Calculated properties

PBEsol gives L10 PtFe (remark: not the ground state) a density of 15.65 g/cm^3, an average distance from each atom to its closest neighbor of 2.642 angstrom, a cell parameter a of 2.700 angstrom, a cell length c of 3.653 angstrom and a mean bond length between the Fe site and its 12 nearest neighbours of 2.661 angstrom. When it is measured, a = 2.719, c = 3.722 Å (CuAu type (L1_0), primitive tetragonal cell, c/a = 1.369). When PtFe (tetraferroplatinum, tetragonal, P4/mmm) is measured, the density is 15.16 g/cm³. r2SCAN gives Ru7Ge4 (space group Imm2, #44) a density of 10.54 g/cm^3, an average distance from each atom to its closest neighbor of 2.441 angstrom, a cell parameter a of 3.952 angstrom, a b-axis length of 11.25 angstrom, a cell length c of 7.069 angstrom and a mean first-shell distance at the Ru site of 2.770 angstrom. r2SCAN predicts that FeInO4 (space group I41md) has a density of 5.913 g/cm^3, an average distance from each atom to its closest neighbor of 1.855 angstrom, a cell parameter a of 6.517 angstrom, a cell length c of 6.206 angstrom and a mean bond length between the In site and its 6 nearest neighbours of 2.115 angstrom. PBEsol predicts that CeGaO3 (space group Pm-3m, #221) has a density of 7.533 g/cm^3, an average distance from each atom to its closest neighbor of 2.082 angstrom, a cell parameter a of 3.845 angstrom and a mean bond length between the Ce site and its 12 nearest neighbours of 2.719 angstrom. When it is measured, a = 3.87 Å (cubic perovskite, 298 K). When CeGaO3 (perovskite) is measured, the density is 7.333 g/cm³ (from unit-cell volume). r2SCAN gives NbPd9Au2 (space group I4/mmm, #139) a density of 12.87 g/cm^3, an average distance from each atom to its closest neighbor of 2.744 angstrom, a cell parameter a of 5.647 angstrom, a cell length c of 23.38 angstrom and a mean bond length between the Nb site and its 12 nearest neighbours of 2.764 angstrom. r2SCAN predicts that Ta6FeSb2 (space group P-62m, #189) has a density of 14.27 g/cm^3, an average distance from each atom to its closest neighbor of 2.681 angstrom, a cell parameter a of 7.340 angstrom, a cell length c of 3.453 angstrom and a mean first-shell distance at the Ta site of 2.980 angstrom. r²SCAN+rVV10 predicts that NiO2 (space group I41/amd, #141) has a density of 5.196 g/cm^3, an average distance from each atom to its closest neighbor of 1.822 angstrom, a cell parameter a of 3.642 angstrom, a cell length c of 8.742 angstrom and a shortest interatomic distance involving Ni of 1.822 angstrom. PBEsol gives UAuC2 (space group P4/nmm, #129) a density of 13.44 g/cm^3, an average distance from each atom to its closest neighbor of 1.864 angstrom, a cell parameter a of 3.591 angstrom, a cell length c of 8.795 angstrom and a mean bond length between the Au site and its 4 nearest neighbours of 2.539 angstrom. r²SCAN+D3(BJ) gives Hf2ZrS5Se (space group P3m1, #156) a density of 5.559 g/cm^3, an average distance from each atom to its closest neighbor of 2.558 angstrom, a cell parameter a of 3.657 angstrom, a cell length c of 17.73 angstrom and a mean bond length between the Zr site and its 6 nearest neighbours of 2.560 angstrom. HSE06 predicts that Ag2CdGeSSe3 (space group Aem2) has a density of 5.396 g/cm^3, an average distance from each atom to its closest neighbor of 2.425 angstrom, a cell parameter a of 8.194 angstrom, a b-axis length of 8.292 angstrom and a cell length c of 12.13 angstrom. PBEsol predicts that YPS (space group Pnma) has a density of 4.455 g/cm^3, an average distance from each atom to its closest neighbor of 2.591 angstrom, a cell parameter a of 16.65 angstrom, a b-axis length of 3.651 angstrom, a cell length c of 3.727 angstrom and a mean bond length between the P site and its 2 nearest neighbours of 2.343 angstrom. r2SCAN gives Hf2N (space group I41/amd, #141) a density of 13.31 g/cm^3, an average distance from each atom to its closest neighbor of 2.210 angstrom, a cell parameter a of 4.445 angstrom, a cell length c of 9.369 angstrom and a mean bond length between the Hf site and its 3 nearest neighbours of 2.221 angstrom. r2SCAN predicts that ZrTa3Ge2 (space group Fmm2) has a density of 12.36 g/cm^3, an average distance from each atom to its closest neighbor of 2.684 angstrom, a cell parameter a of 5.267 angstrom, a b-axis length of 8.967 angstrom, a cell length c of 8.867 angstrom and a mean bond length between the Ge site and its 10 nearest neighbours of 2.697 angstrom. r2SCAN predicts that Li2ZnGeS2Se2 (space group Fmm2, #42) has a density of 3.648 g/cm^3, an average distance from each atom to its closest neighbor of 2.328 angstrom, a cell parameter a of 7.574 angstrom, a b-axis length of 7.751 angstrom, a cell length c of 11.60 angstrom and a mean bond length between the Li site and its 4 nearest neighbours of 2.449 angstrom. r2SCAN gives Nb4Mn2Ir4NiPtAl4 (space group I-42m) a density of 11.54 g/cm^3, an average distance from each atom to its closest neighbor of 2.639 angstrom, a cell parameter a of 5.813 angstrom, a cell length c of 13.73 angstrom and a mean bond length between the Nb site and its 14 nearest neighbours of 2.852 angstrom. r2SCAN predicts that HfZr2Pt2NiAl3 (space group Ima2, #46) has a density of 9.662 g/cm^3, an average distance from each atom to its closest neighbor of 2.626 angstrom, a cell parameter a of 7.103 angstrom, a b-axis length of 12.22 angstrom and a cell length c of 7.054 angstrom. r2SCAN predicts that Co3Ru4Cu5 (space group P3m1, #156) has a density of 10.12 g/cm^3, an average distance from each atom to its closest neighbor of 2.535 angstrom, a cell parameter a of 2.608 angstrom, a cell length c of 25.06 angstrom and a mean bond length between the Ru site and its 12 nearest neighbours of 2.617 angstrom. PBEsol gives Hg9Li (space group Pmmm, #47) a density of 13.38 g/cm^3, an average distance from each atom to its closest neighbor of 3.074 angstrom, a cell parameter a of 3.534 angstrom, a b-axis length of 3.852 angstrom, a cell length c of 16.52 angstrom and a mean bond length between the Hg site and its 12 nearest neighbours of 3.211 angstrom. r2SCAN gives Sc5Sb4S (space group I4/m, #87) a density of 5.169 g/cm^3, an average distance from each atom to its closest neighbor of 2.802 angstrom, a cell parameter a of 9.081 angstrom, a cell length c of 5.796 angstrom and a mean bond length between the S site and its 6 nearest neighbours of 2.785 angstrom. r²SCAN+rVV10 gives In5B2N5P2 (space group R3m, #160) a density of 6.024 g/cm^3, an average distance from each atom to its closest neighbor of 2.035 angstrom, a cell parameter a of 3.124 angstrom and a cell length c of 71.18 angstrom. r2SCAN gives Cu2Ga3Sn (space group Cmmm, #65) (remark: doubtful) a density of 7.553 g/cm^3. r2SCAN predicts that Ta3NbMo2 (space group I4/mmm, #139) (I4/mmm ordering, 67% unlike pairs) has a density of 13.39 g/cm^3, an average distance from each atom to its closest neighbor of 2.800 angstrom, a cell parameter a of 4.588 angstrom and a cell length c of 19.51 angstrom. rVV10 gives In2Sb4N3P3 (space group P3m1, #156) a density of 5.091 g/cm^3, an average distance from each atom to its closest neighbor of 2.417 angstrom, a cell parameter a of 3.837 angstrom, a cell length c of 21.78 angstrom and a mean first-shell distance at the In site of 2.463 angstrom. r2SCAN gives CePdSi (space group P63/mmc, #194) a density of 7.406 g/cm^3, an average distance from each atom to its closest neighbor of 2.692 angstrom, a cell parameter a of 4.273 angstrom, a cell length c of 7.788 angstrom and a mean bond length between the Pd site and its 3 nearest neighbours of 2.467 angstrom.